First-principles data

compound  case  functional  remark  result
product complex of the gas-phase ligand exchange Pt(CH3)2(cod) + BCl3 → Pt(CH3)(cod)Cl + BCl2CH3  singlet; cod: 1,5-cyclooctadiene  r²SCAN-D4//ωB97X-D3(BJ)  not checked against measurements  298 K enthalpy referenced to the isolated reactants -85.4 kJ mol⁻¹
interstitial H near the Ge(001)/GeO2 interface  2.5 Å into the Ge from interface 2, bonded to 1 O at charge +1, bonded to 1 Ge at charge -1  HSE06  one site in one model; shallow levels aren't counted; includes a wider rearrangement of the stack; its depth differs with its charge  equilibrium charge state at EF = E_VBM of Ge 1 e; thermodynamically stable charge state for EF at the Ge CBM -1 e